DFT results

Q: What does PET-OMat-S (machine-learned potential) give for RuCo5Ni (R3m)?
A: The arithmetic mean of the Voigt and Reuss shear moduli is 103.2 GPa, the E_Hill is 261.2 GPa, the C11 is 364.8 GPa, the C12 is 128.2 GPa, the C13 is 81.33 GPa and the C33 is 361.8 GPa.

Q: What does PET-MAD-S 1.6 (machine-learned potential) give for Ti4MoBi (C2/m)?
A: The arithmetic mean of the Voigt and Reuss shear moduli is 49.61 GPa, the E_Hill is 130.5 GPa, the VRH Poisson's ratio is 0.315, the v_L (polycrystal) is 4.872 km/s, the polycrystalline shear wave velocity is 2.531 km/s and the elastic Debye temperature θ_D is 323.3 K.

Task: estimate the MACE-MPA-0+D3(BJ) (machine-learned potential) result for S5SeW3 (Cm, no. 8).
Answer: arithmetic mean of the Voigt and Reuss shear moduli 45.00 GPa, E_Hill 110.0 GPa, enthalpy of mixing ΔH_mix from the R3m end members WS2 and WSe2 7.926 meV per atom and VRH Poisson's ratio 0.222

Task: estimate the PET-OMat-S (machine-learned potential) result for Au2PdTi (Pmmn, no. 59).
Answer: arithmetic mean of the Voigt and Reuss shear moduli 49.11 GPa, E_Hill 133.5 GPa, VRH Poisson's ratio 0.359, v_L (polycrystal) 4.021 km/s, polycrystalline shear wave velocity 1.884 km/s and elastic Debye temperature θ_D 248.3 K

Q: What does EAM (force field) give for Ni2Pt7 (P-31m, no. 162)?
A: The arithmetic mean of the Voigt and Reuss shear moduli is 70.36 GPa, the E_Hill is 193.8 GPa, the C11 is 373.6 GPa, the C12 is 222.1 GPa, the C13 is 200.2 GPa and the C33 is 376.8 GPa.

Task: estimate the SevenNet-0 (machine-learned potential) result for CuGaHg2STe3 (Cm, no. 8).
Answer: arithmetic mean of the Voigt and Reuss shear moduli 10.67 GPa, E_Hill 29.36 GPa, maximum phonon frequency at Γ (simulation cell) 270.0 cm⁻¹, enthalpy of mixing ΔH_mix from the I-42m end members CuHg2GaS4 and CuHg2GaTe4 16.98 meV per atom, VRH Poisson's ratio 0.375 and v_L (polycrystal) 2.845 km/s

Task: estimate the HSE06 result for Al2As3B4PSb2 (Cm, no. 8).
Answer: arithmetic mean of the Voigt and Reuss shear moduli 76.76 GPa, E_Hill 184.4 GPa, enthalpy of mixing ΔH_mix from the P3m1 end members AlB2P2Sb and AlB2As2Sb -23.32 meV per atom, VRH Poisson's ratio 0.201, theoretical Vickers hardness (H_v, empirical model) 11.59 GPa and v_L (polycrystal) 6.639 km/s

Q: What does SevenNet-l3i5+D3(BJ) (machine-learned potential) give for AgCoCs2I6 (P-3m1, no. 164)?
A: The arithmetic mean of the Voigt and Reuss shear moduli is 3.33 GPa, the E_Hill is 9.19 GPa, the C11 is 24.74 GPa, the C12 is 11.85 GPa, the C13 is 6.44 GPa and the C33 is 19.27 GPa.